First-principles data

Task: estimate the PBE result for IrO6V3 (space group R3m, rhombohedral) (+1.5% equibiaxial strain in (0001)).
Answer: a 6.168 angstrom, lattice parameter c 19.04 angstrom, calculated density 3.502 g/cc, nearest-neighbor distance averaged over all atoms 1.776 angstrom, shortest O–X distance (X in the first shell) 1.714 angstrom and first-shell O bond distance (max.) 1.851 angstrom

Q: What does GFN1-xTB (tight binding) give for ordered GaP0.5As0.5 (space group Cm, monoclinic) (-1.5% uniaxial strain parallel to [100])?
A: The cell volume per atom is 23 Å^3/atom.

Q: What does TPSS give for Co2Ga2Hf (space group I4/mmm, tetragonal) (same cell size and shape as Co2HfSi2)?
A: The DOS within ~0.2 eV of E_F is 0.516 states/eV per atom.

Q: What does EAM (force field) give for purple plague (Al2Au) (space group Fm-3m, cubic) (-1% uniaxial strain parallel to [111]) (remark: without LO-TO splitting)?
A: The top zone-centre optical mode is 193 1/cm.

Q: What does r²SCAN give for HfN5NbTi2Zr (space group Imm2, orthorhombic) (-1% uniaxial strain parallel to [010])?
A: The cell volume per atom is 11 Å^3/atom.

Q: What does PBEsol give for AlN (uniaxial ε_[0001] = +1%, ε_⊥ = 0)?
A: The nearest-neighbor distance averaged over all atoms is 1.896 angstrom, the shortest Al–X distance (X in the first shell) is 1.896 angstrom and the first-shell Al bond distance (max.) is 1.913 angstrom.

Task: estimate the PBE result for AuBiSeTe (space group R3m, rhombohedral).
Answer: E_form -0.1 eV atom⁻¹

Task: estimate the PBE result for rock-salt OZn (+1% equibiaxial strain in (001)).
Answer: strain energy per atom 1.310 meV per atom and average in-plane normal stress (+ tensile, − compressive) 1.984 GPa

Task: estimate the LDA result for MoTi (space group Cmmm, orthorhombic) (shear strain of +1.12% between the [100] and [010] directions).
Answer: DOS within ~0.2 eV of E_F 1.066 states/eV per atom, average band velocity magnitude at E_F 4.934 10⁵ m/s, strain energy per atom 0.294 meV per atom and shear stress 0.555 GPa

Task: estimate the PBE result for HfWO4 (space group P4/mmm).
Answer: cell volume per atom 10 Å^3/atom

Q: What does r2SCAN+D3(BJ)-ATM give for MoS2Se2W (space group P-6m2, hexagonal)?
A: The stiffness matrix element C13 is 9.30 GPa, the stiffness matrix element C33 is 43.44 GPa and the stiffness matrix element C44 is 14.04 GPa.

Q: What does PET-OMat-S (machine-learned potential) give for skutterudite BaFe4Sb12?
A: The cell volume per atom is 23 Å^3/atom.

Task: estimate the PBE result for AuSe2 (space group Pnnm, orthorhombic).
Answer: calculated density 7.232 g/cc, nearest-neighbor distance averaged over all atoms 2.460 angstrom, a 5.133 angstrom, lattice parameter c 3.939 angstrom and average of the 6 shortest interatomic distances from the Au site 2.907 angstrom

Task: estimate the MACE-MPA-0 (machine-learned potential) result for MgZnSe2 (space group R3m) (remark: without LO-TO splitting).
Answer: top zone-centre optical mode 277 1/cm

Task: estimate the rev-vdW-DF2 result for a 2D sheet of Ge4SSeTe2 (biaxially strained in plane by +1.6%).
Answer: theoretical smallest direct gap 0.850 eV

Task: estimate the LDA result for cubic OV (same cell size and shape as VN).
Answer: magnetization M 0.0 μB/atom

Task: estimate the PBEsol result for Cd3ZnS4 (space group P-43m) (remark: without LO-TO splitting).
Answer: top zone-centre optical mode 298 1/cm

Task: estimate the PBEsol result for InN3ScY (space group I4mm, tetragonal).
Answer: frequency of the lowest Γ-point optical mode (negative values denote imaginary frequencies) 96.60 1/cm

Q: What does PBEsol give for Cu2MgS2Se (space group P3m1, trigonal)?
A: The DOS within ~0.2 eV of E_F is 0.709 states/eV per atom.

Task: estimate the PBE+D3(BJ) result for AgCl4In (space group R-3m, rhombohedral).
Answer: calculated density 4.304 g/cc, nearest-neighbor distance averaged over all atoms 2.472 angstrom, a 5.106 angstrom, lattice parameter c 18.69 angstrom and average of the 2 shortest interatomic distances from the Ag site 2.588 angstrom

Q: What does HSE06 give for a 2D sheet of BiClFe2 (remark: doubtful: this k-mesh is coarse for a metal)?
A: The WF is 4.4 eV.

Q: What does PBE+D3(BJ) give for MoSe3TaTe (space group P3m1, trigonal)?
A: The calculated density is 8.246 g/cc, the nearest-neighbor distance averaged over all atoms is 2.595 angstrom, the a is 3.397 angstrom, the lattice parameter c is 12.92 angstrom and the average of the 6 shortest interatomic distances from the Ta site is 2.672 angstrom.

Task: estimate the EAM (force field) result for TiW6 (space group Fmmm, orthorhombic).
Answer: cell volume per atom 16 Å^3/atom

Task: estimate the PBEsol result for C3NbTaTi (space group P-3m1, trigonal) (ordering with P-3m1 symmetry, 33% of pairs unlike).
Answer: DOS within ~0.4 eV of E_F 0.334 states/eV per atom